{"compound": "vacancy-ordered double perovskite potassium hexabromostannate", "space_group": "Fm-3m, No. 225", "method": "DFT (PBE)", "remark": "doubtful", "hole mass (harmonic mean over directions) [m_e]": 1.237}
{"compound": "HfPtS4", "space_group": "P2/m, No. 10", "system": "biaxially strained by +1.6% in the (001) plane", "method": "PBE0+D3(BJ)", "remark": "doubtful: it includes the strain energy of another functional's geometry", "energy relative to the unstrained cell [meV/atom]": 6.115}